First-principles data

MoSnScO6 [P42nm]
functional: PBEsol+U
remark: signs depend on the cell's orientation
piezoelectric polarisation per unit strain, e15: 0.18 C/m2
piezoelectric polarisation per unit strain, e31: -0.18 C/m2
piezoelectric polarisation per unit strain, e33: -0.70 C/m2

TeSe4 [Cc]
functional: r²SCAN+SOC
remark: The undoped crystal's own electrons and holes change the coefficient by 10 μV/K or more up to 10¹⁸ per cm³ at 600 K and up to 10¹⁹ at 900 K, and the second set's often at heavier doping and lower temperature too. Those values hang on the gap, and on giving electrons and holes the same relaxation time. r2SCAN usually makes a gap too narrow. HSE06 gives these bands a gap of 1.09 eV
intrinsic Seebeck coefficient at 600 K with DOS scattering: 398 μV/K
intrinsic Seebeck coefficient at 900 K with DOS scattering: 312 μV/K